{"compound": "Zr₄Fe₂Pd₂Bi₃Sb", "space_group": "#5", "method": "PET-OMat-S (machine-learned potential)", "formation energy per atom [eV per atom]": -0.5}
{"compound": "HfMo₂C₂N", "space_group": "#156", "method": "TPSS", "density of states within about 0.2 eV of the Fermi energy [states/eV per atom]": 0.328}
{"compound": "Be₄Si₃CN₈", "space_group": "#5", "system": "uniaxially strained by -3.6% along [001]", "method": "PBEsol", "E_strained − E_unstrained [meV per atom]": 16.77, "uniaxial stress (tension positive) [GPa]": -18.91}
{"compound": "SrClI", "space_group": "#129", "system": "lattice parameters set to SrBrI values", "method": "r2SCAN", "mean nearest-neighbor separation [Å]": 3.225, "mean bond length between the Cl site and its 12 nearest neighbours [Å]": 3.521}
{"compound": "ordered Zr₀.₅Ti₁.₅N₂O", "space_group": "#38", "method": "PBEsol", "remark": "doubtful: it relaxed to a cell whose proportions differ from the given one's by over 8%", "longitudinal wave speed cL in a polycrystal [km/s]": 7.913, "polycrystalline shear wave velocity [km/s]": 3.386, "elastic-constant Debye temperature TD [K]": 463.9}
{"compound": "ordered BaMgAl₀.₅Ga₂.₅", "space_group": "#21", "method": "MACE-MPA-0 (machine-learned potential)", "bulk modulus B [GPa]": 43}
{"compound": "AgVF₆", "space_group": "#12", "system": "uniaxially strained by +1% along [010]", "method": "PBEsol", "remark": "doubtful", "mean electronic dielectric constant ε∞": 4.495, "mean long-wavelength refractive index": 2.120}
{"compound": "ZnAl₂O₄ spinel", "space_group": "#227", "system": "-1.5% isotropic strain within the (001) plane", "method": "r2SCAN", "density ρ [g/cm³]": 4.681, "mean nearest-neighbor separation [Å]": 1.901, "distance from aluminum to the closest atom in its first coordination shell [Å]": 1.895, "first-shell Al bond distance (max.) [Å]": 1.922, "ε⊥ (normal to the (001) plane) [%]": 1.629, "measured": "unstrained ZnAl2O4 (gahnite, Fd-3m): density = 4.55 g/cm³ (specific gravity of mineral)"}
{"compound": "ordered In₀.₇₅Ga₀.₂₅Te₀.₂₅S₀.₇₅", "space_group": "#6", "method": "r2SCAN", "static dielectric constant": 16}
{"compound": "ordered Cd₀.₅Hg₀.₅Se₀.₅S₀.₅", "space_group": "#9", "method": "HSE06", "electron effective mass m* [m_e]": 0.08}
{"compound": "BaCuGe₃", "space_group": "#107", "method": "vdW-DF2", "cell volume per atom [Å3/atom]": 25}
{"compound": "Ba₃Ti₂S₇", "space_group": "#139", "system": "at 0.5 GPa", "method": "HSE06", "remark": "doubtful", "calculated direct band gap [eV]": 0.778}